Simulation summary

| crystal | case | method | remark | E_seg relative to the most stable site in bulk Cu (negative if bound) [eV] |
|---|---|---|---|---|
| fcc Cu asymmetric Σ75 grain boundary (3 -4 0)/(2 -11 10) (52.2°) with interstitial S | position 33 in the MLIP stability order of 62 sites (most stable = 1), coverage of 1.04 solute atoms per nm² | r2SCAN meta-GGA | not checked against measurements; the solute changed the boundary's structure | -0.56 |